Computed values

At the rev-vdW-DF2 level, adsorbed TaNCl2 on ε-TaN(10-11) (N termination) (remark: this method missed its lab check; some starts fell apart, so it may be short-lived) shows a formation energy ΔE_f with respect to solid tantalum and gaseous HCl, NH3 and H2 of -5.42 eV.
According to RPBE//rev-vdW-DF2, Ni(CH3N(CH2)CH2CH(CH3)O) adsorbed on Ni-terminated δ-Ni2Si(100) (axes b < a < c) (remark: the same calculation in rev-vdW-DF2 missed its lab check) has a formation energy relative to Ni(s), CH4(g), NH3(g), H2O(g) and H2(g) of 6.08 eV.
At the optB88-vdW//rev-vdW-DF2 level, CH3CCHC(CH3)O on Al/Sc-terminated Al3Sc(111) (remark: the same calculation in rev-vdW-DF2 missed its lab check) shows a formation energy w.r.t. CH4(g) + H2O(g) + H2(g) of 3.26 eV.
According to DD-PBE0, interstitial O in amorphous Ga-Zn oxide (Ga:Zn = 5:1) (at a site where it rests at charge 0 as a peroxide ion, with O bonded to Ga at 1.94 Å, Ga at 2.03 Å, and O bonded to Ga at 1.91 Å, Ga at 2.08 Å, Fermi level at the conduction band minimum, against ½O2) (remark: a learned potential made the glass; not checked against measurements, and a related check on crystals missed; a single hole may be bound too weakly; one site in one model; a lower form of another sort isn't counted) has a defect formation energy, q = -1 of -0.65 eV.
According to r2SCAN, a molecule of O2 occupying an interstice in an amorphous oxide of In and Zn in the atomic ratio 1:5 (at a site beside a void where it rests at charge 0 as a triplet O2 molecule, with O bonded to In at 2.62 Å, and O bonded to Zn at 2.44 Å, Fermi level at the conduction band minimum, against O2 gas) (remark: a learned potential made the glass; not checked against measurements, and a related check on crystals missed; without dispersion; one site in one model) has a defect formation energy, q = 0 of 0.58 eV.
According to rev-vdW-DF2, Ir(CH2CHCH2)(CO)2 adsorbed on Ir(211) (remark: this method missed its lab check) has a formation energy ΔE_f with respect to solid iridium and gaseous CH4, H2O and H2 of 2.99 eV.
According to HISS, interstitial O in amorphous InGaZnO4 of low density (5.53 g/cm³) (at a site where it rests at charge 0 as a peroxide ion, with O bonded to Ga at 1.91 Å, Zn at 2.02 Å, and O bonded to Zn at 1.90 Å, In at 2.20 Å, Fermi level at the conduction band minimum, against ½O2) (remark: a learned potential made the glass; not checked against measurements, and a related check on crystals missed; one site in one model) has a defect formation energy, q = 0 of 1.03 eV and a defect formation energy, q = -2 of -1.98 eV.
According to HSE06, O_i near the a-Al2O3/a-InGaZnO4 interface (depth of 2.3 Å in amorphous InGaZnO4 from interface 1, 2 O neighbor(s) in charge state +2, 2 Ga and 1 Zn neighbor(s) in charge state -2, E_F = E_VBM of a-InGaZnO4, referenced to molecular O2) (remark: one site in one model; not checked against measurements) has a formation energy (q = +1) of -0.10 eV.
According to RPBE//rev-vdW-DF2, Al(iPr-amd) adsorbed on Co(0001) (iPr-amd: N,N'-diisopropylacetamidinate) (remark: the same calculation in rev-vdW-DF2 missed its lab check) has a formation energy ΔE_f with respect to solid aluminum and gaseous CH4, NH3 and H2 of 6.83 eV.
At the rev-vdW-DF2 level, surface-bound CH2CC on silicon-terminated CoSi2(111) (remark: this method missed its lab check) shows a formation energy (reference species: CH4(g), H2(g)) of 4.45 eV.
At the optB88-vdW//rev-vdW-DF2 level, TiCp2 adsorbed on Si-terminated C54-TiSi2(111) (remark: the same calculation in rev-vdW-DF2 missed its lab check) shows a ΔE_f (vs. Ti(s), CH4(g), H2(g)) of 9.03 eV.
According to HSE06 (relaxed in HSE06), molecular O2 trapped interstitially in an amorphous In/Ga/Zn oxide, In:Ga:Zn = 1:1:4 (for E_F at the CB minimum and a reservoir of O2 gas, at the edge of a void where it settles at charge 0 as triplet O2 with a 2.48 Å O–Zn bond, the remaining O having zero metal coordination) (remark: a learned potential made the glass; not checked against measurements, and a related check on crystals missed; without dispersion; one site in one model) has a defect formation energy, q = 0 of 1.02 eV, a defect formation energy, q = -1 of 0.35 eV and a defect formation energy, q = -2 of -0.12 eV.
At the RPBE//rev-vdW-DF2 level, CH3CH2CH2C* on mixed Ru/Si-terminated RuSi(110) (CsCl structure) (remark: the same calculation in rev-vdW-DF2 missed its lab check) shows a formation energy (reference species: CH4(g), H2(g)) of 4.30 eV.
At the r2SCAN level, amorphous indium gallium zinc oxide (In:Ga:Zn = 1:2:1 in atomic ratio) with interstitial oxygen (at a site where it rests at charge 0 as a peroxide ion, with O bonded to Ga at 1.91 Å, Ga at 2.11 Å, and O bonded to Ga at 1.95 Å, Zn at 2.03 Å, Fermi level at the conduction band minimum, against ½O2) (remark: a learned potential made the glass; not checked against measurements, and a related check on crystals missed; a single hole may be bound too weakly; one site in one model; includes a lasting rearrangement of the glass) shows a defect formation energy, q = -1 of 0.13 eV.
At the RPBE//rev-vdW-DF2 level, cyclo[C(CCH3)CHCH(O)CHCH] adsorbed on Ru(10-11) (remark: the same calculation in rev-vdW-DF2 missed its lab check) shows a formation energy w.r.t. CH4(g) + H2O(g) + H2(g) of 8.41 eV.
According to rev-vdW-DF2, RhCl adsorbed on the Rh(111) surface precovered with 6.0 × 10^14 Cl atoms/cm² (A = 1.01 nm²) (remark: this method missed its lab check on clean surfaces; an adsorbed state may be short-lived) has a ΔE_f (vs. Rh(s), HCl(g), H2(g)) of 1.02 eV and a change in adsorption energy relative to the clean surface (positive = weaker binding) of 0.78 eV.
According to RPBE//rev-vdW-DF2, CH3CCHCCH3 adsorbed on the O-precovered Al-terminated θ-CuAl2(001) surface (10.9 O atoms/nm²) (A = 1.46 nm²) (remark: the same calculation in rev-vdW-DF2 missed its lab check on clean surfaces; the surface itself rearranges; the layer has a lower arrangement that the search missed; may include a further rebuilding of the surface) has a formation energy (reference species: CH4(g), H2(g)) of 6.57 eV and a change in adsorption energy relative to the clean surface (positive = weaker binding) of 0.96 eV.
According to rev-vdW-DF2, surface-bound CH2C(CH2)NH2 on silicon-terminated NiSi2(111) (remark: this method missed its lab check) has a formation energy w.r.t. CH4(g) + NH3(g) + H2(g) of 2.12 eV.
At the rev-vdW-DF2 level, CHCCH adsorbed on Cu(111) (remark: this method missed its lab check) shows a formation energy (reference species: CH4(g), H2(g)) of 5.22 eV.
At the optB88-vdW//rev-vdW-DF2 level, BN adsorbed on Si-terminated IrSi(011) (axes b < a < c) (remark: the same calculation in rev-vdW-DF2 missed its lab check) shows a formation energy w.r.t. BH3(g) + NH3(g) + H2(g) of -0.79 eV.
According to HSE06, oxygen vacancy (V_O) in amorphous indium gallium zinc oxide with In:Ga:Zn = 1:3:6 (11-site average, 1 Ga + 3 Zn around O, E_F = E_CBM, chemical potential from ½O2) (remark: a learned potential made the glass; not checked against measurements) has a defect formation energy, q = +2 of 3.87 eV.
According to r2SCAN+rVV10//rev-vdW-DF2, CH3CH2CH adsorbed on Si-terminated hexagonal MoSi2(10-11) (remark: the same calculation in rev-vdW-DF2 missed its lab check) has a formation energy (reference species: CH4(g), H2(g)) of 1.66 eV.
According to rev-vdW-DF2, Ir(CH2CHCH2) adsorbed on Al/Ir-terminated IrAl(110) (remark: this method missed its lab check) has a ΔE_f (vs. Ir(s), CH4(g), H2(g)) of 3.07 eV.
According to RPBE//rev-vdW-DF2, Mo(110) with adsorbed CH2CHCH2 (remark: the same calculation in rev-vdW-DF2 missed its lab check) has a formation energy (reference species: CH4(g), H2(g)) of 2.42 eV.